crystal  symmetry  system  theory  bulk elastic modulus [GPa]
cubic V6SnPb  No. 200  constrained to the V6AlSn lattice  HSE06 hybrid DFT  235
Ca2HgO3  Immm  -  DFT-LDA  129